DFT results

At the DFT (r2SCAN) level, Si substituting for Ni at the Σ5 (210)[001] symmetric tilt grain boundary in fluorite NiSi2 (most stable site, one antisite atom per 1.30 nm²) shows a nearest-neighbor Si-Ni distance from the antisite atom of 2.28 Å, a d_min(Si-Si) from the antisite atom of 2.34 Å, an AIM charge of the Si antisite of 0.23 e and a volume of the Voronoi polyhedron around the Si antisite atom of 13.9 Å³.